1. nickel on the Al sublattice at the Σ3 (111)[1-10] symmetric tilt grain boundary in NiAl with the CsCl structure, 3.52 at/nm² of solute: r²SCAN shortest nickel-nickel distance 2.34 angstrom, nearest-neighbour Ni–Al spacing (minimum) 2.75 angstrom, Q$_{Bader}$ of solute Ni -0.23 e, Δδ$_{n}$ (normal expansion, relative to clean GB) -0.03 angstrom